1. amorphous In2O3, O atom (bonded to 4 In at 2.19 Å), quenched structure 7, no defects: r2SCAN (remark: such values missed their lab check; a learned potential made the glass) quadrupole coupling C_Q of ¹⁷O 2.25 MHz, field-gradient asymmetry η 0.40
2. amorphous indium zinc oxide with an atomic In:Zn ratio of 1:3, O atom (bonded to 1 In and 2 Zn; 3.93 Å from the defect) at an O vacancy with one H 3.4 Å away (charge -1; as H on metal; the missing O was bonded to 4 Zn; the metals nearest to the vacant site are In at 1.8 Å, Zn at 1.9 Å, Zn at 1.9 Å, Zn at 2.7 Å and Zn at 3.1 Å): LAK on r2SCAN geometries (remark: such values missed their lab check; a learned potential made the glass; it may ionize in a larger cell; metals trap two of the electrons, and in HSE06 such forms are almost never as stable as charge +1; the sign means little, as η is near 1) quadrupole coupling C_Q of ¹⁷O 2.39 MHz
3. amorphous gallium zinc oxide with an atomic Ga:Zn ratio of 5:1, O atom (bonded to 2 Ga and 1 Zn; 3.68 Å from the defect) at interstitial H (charge +1; as a hydroxyl; nearest metals Ga at 2.3 Å, Zn at 2.4 Å, Zn at 2.8 Å, Ga at 3.0 Å and Ga at 3.3 Å): r2SCAN (remark: such values missed their lab check; a learned potential made the glass) quadrupole coupling C_Q of ¹⁷O 4.61 MHz, field-gradient asymmetry η 0.76
4. amorphous InGaZnO4 (cooled at 3 K/ps), O atom (bonded to 1 In, 1 Ga and 2 Zn; to 1 In and 2 Zn without the defect; 3.61 Å from the defect) at interstitial H (charge +1; as a hydroxyl; nearest metals Ga at 2.3 Å, Ga at 2.6 Å, In at 2.8 Å, Zn at 2.9 Å and In at 3.0 Å): HSE06 on r2SCAN geometries (remark: such values missed their lab check; a learned potential made the glass; includes a lasting rearrangement of the glass) quadrupole coupling C_Q of ¹⁷O 2.30 MHz